PBEsol gives Mg substituting for Al (next to 1 As and 3 P) in Al2PAs (R3m) (1 in 14) a substitution energy of 0.94 eV.
PET-OMat-S (machine-learned potential) predicts that Bi substituting for Ta in TiTaCN (R3m) (1 in 7) has a substitution energy of 7.18 eV.
MACE-MPA-0 (machine-learned potential) gives mercury replacing aluminum (next to 2 Ag, 6 Al and 4 Ta) in intermetallic Ta2AgAl5 (P4/mmm) (substituted fraction x = 1/20) a substitution energy of 1.40 eV.
PBEsol gives titanium replacing lanthanum in Ba2LaNbO6 (barium lanthanum niobium oxide) (C2/m) (substituted fraction x = 1/4) a substitution energy of 0.87 eV.
PBE predicts that yttrium replacing calcium in CaCuO2 (calcium copper oxide) (P4/mmm) (substituted fraction x = 1/8) has a substitution energy of -2.22 eV.
PBEsol predicts that gallium replacing zinc in ordered Cd0.75Zn0.25Te (P-43m) (substituted fraction x = 1/4) has a substitution energy of 0.83 eV.
WC gives aluminum replacing tin in perovskite BaSnO3 (substituted fraction x = 1/8) (remark: doubtful: it includes the strain energy of another functional's geometry) a substitution energy of -1.75 eV.
revPBE predicts that lead replacing lithium in LiGaS2 (lithium gallium sulfide) (R3m) (substituted fraction x = 1/7) (remark: doubtful: it includes the strain energy of another functional's geometry) has a substitution energy of 2.34 eV.
PET-OMat-S (machine-learned potential) gives In substituting for Zr in HfZrO4 (Cmmm) (1 in 4) a substitution energy of 7.52 eV.
r²SCAN+rVV10 predicts that indium replacing lanthanum in LaLuF6 (lanthanum lutetium fluoride) (P2/m) (substituted fraction x = 1/4) (remark: doubtful: it includes the strain energy of another functional's geometry) has a substitution energy of 6.12 eV.
PBEsol predicts that rubidium replacing cesium in CsAgF3 (cesium silver fluoride) (I4/mcm) (substituted fraction x = 1/6) has a substitution energy of 0.09 eV.
MACE-MPA-0 (machine-learned potential) predicts that Ge substituting for Si in MnCoAlSi (F-43m) (1 in 8) has a substitution energy of 0.95 eV.
PET-OMat-S (machine-learned potential) gives sulfur replacing selenium (site 4 of 4) in NbWMo2Se8 (niobium tungsten molybdenum selenide) (P-6m2) (substituted fraction x = 1/24) (remark: doubtful: it includes the strain energy of another functional's geometry) a substitution energy of -0.36 eV.
PBEsol predicts that In substituting for Cd (site 2 of 3) in MgCd3Te4 (R3m) (1 in 12) has a substitution energy of 0.91 eV.
PET-OMAD-S (machine-learned potential) predicts that titanium replacing yttrium in YSc2N3 (yttrium scandium nitride) (P-3m1) (substituted fraction x = 1/6) has a substitution energy of -0.23 eV.
PET-OMAD-S (machine-learned potential) gives lead replacing sodium in NaLiTa2O6 (sodium lithium tantalum oxide) (R3) (substituted fraction x = 1/4) a substitution energy of 2.70 eV.
MACE-MPA-0 (machine-learned potential) gives manganese replacing tungsten in α-WSi2 (substituted fraction x = 1/9) a substitution energy of 0.43 eV.
PET-OMAD-S (machine-learned potential) gives barium replacing strontium in SrPd2As2 (strontium palladium arsenide) (I4/mmm) (substituted fraction x = 1/5) a substitution energy of 0.17 eV.
PET-OMat-S+D3(BJ) (machine-learned potential) predicts that tin replacing gallium in GaAlO3 (gallium aluminum oxide) (R3c) (substituted fraction x = 1/8) has a substitution energy of 2.23 eV.
LDA predicts that aluminum replacing cadmium in Mg2SnCdSe4 (magnesium tin cadmium selenide) (P4/mmm) (substituted fraction x = 1/4) (remark: doubtful: it includes the strain energy of another functional's geometry) has a substitution energy of -0.19 eV.
PBE+D3(BJ) predicts that As substituting for Te in Sb2Se2Te (R3m) (1 in 7) has a substitution energy of 0.68 eV.
r²SCAN gives Ti substituting for Cr in CrF3 (R-3c) (1 in 8) (remark: doubtful) a substitution energy of -2.37 eV.
r²SCAN predicts that rubidium replacing cesium in intermetallic CsHg2 (Fd-3m) (substituted fraction x = 1/8) (remark: doubtful) has a substitution energy of -0.01 eV.
r²SCAN gives zinc replacing silicon (site 1 of 5) in ordered WGe0.25Si1.75 (Amm2) (substituted fraction x = 1/21) a substitution energy of 0.82 eV.
LDA gives sulfur replacing bromine in a sheet of Y2C2IBr (substituted fraction x = 1/4) a substitution energy of 0.93 eV.
SevenNet-0 (machine-learned potential) gives arsenic replacing sulfur in cinnabar (HgS) (substituted fraction x = 1/12) a substitution energy of 0.54 eV.
PBEsol gives niobium replacing titanium in TiSi (titanium silicide) (Cmmm) (biaxial ε∥ = +1.2% on (100), doping level 1/16) a substitution energy of 0.40 eV.
PBE predicts that bromine replacing sulfur (5-fold site) in a sheet of ordered Sb2S1.5Te1.5 (substituted fraction x = 1/6) has a substitution energy of -0.07 eV.
vdW-DF-cx gives tungsten replacing molybdenum (site 1 of 2) in TiMo3S8 (titanium molybdenum sulfide) (P-6m2) (substituted fraction x = 1/12) (remark: doubtful: it includes the strain energy of another functional's geometry) a substitution energy of 0.22 eV.
PBE gives fluorine replacing oxygen in ordered Mg0.5Zn0.5O (R-3m) (-1.5% (0001) biaxial strain ({111} of the parent cubic lattice), 1 out of 26 replaced) (remark: doubtful: it includes the strain energy of another functional's geometry) a substitution energy of 1.02 eV.
LDA gives arsenic replacing selenium in ZrTiS3Se (P3m1) (substituted fraction x = 1/4) (remark: doubtful: it includes the strain energy of another functional's geometry) a substitution energy of 1.75 eV.
PBEsol gives sulfur replacing nitrogen (next to 2 Al and 2 Ga) in GaAl2N3 (gallium aluminum nitride) (P2) (substituted fraction x = 1/12) (remark: doubtful: it relaxed to a cell whose proportions differ from the given one's by over 8%) a substitution energy of 2.90 eV.